{"formula": "C-type La2O3", "case": "Ta incorporated on the La sublattice, 24d Wyckoff site with 6 oxygen neighbors, average site–O distance 2.45 Å", "xc": "r²SCAN", "Bader charge on Ta for defect charge state q = +2 [e]": 2.97}